Simulation summary

Within rev-vdW-DF2, the elementary step *PH → *H + *P on the Al-terminated (10-11) surface of Ni2Al3 is found to have a TS P···H distance (bond cleavage) of 1.72 Å, a TS imaginary mode frequency with a frozen slab (absolute value) of 354 cm⁻¹, a net atomic Bader charges summed over the adsorbate in the transition state of -1.90 e and a ZPE correction to E_a,fwd of -0.07 eV.